According to HSE06 hybrid DFT, MgSn3PbSe5 in Cm has a density of 6.128 g/cm3, an average nearest-neighbor distance of 2.834 Å, a lattice parameter a of 13.98 Å, a b of 4.205 Å, a cell parameter along the c axis of 10.42 Å and a cell angle beta (conventional cell) of 119.7 deg.
According to r2SCAN meta-GGA, Ag2HgGeSeTe3 in Cm has a V/N of 30.7 Å3/atom.
According to r2SCAN+rVV10, the (100) facet of TiV6Mn2 in C2/m (4.4 Å thick film) (remark: doubtful) has a vacuum work function of 3.69 eV.
According to PET-OMat-S (machine-learned potential), the (010) facet of MgMnZn6 in Amm2 (8.3 Å thick film) has a γ_surf of 0.84 J/m^2.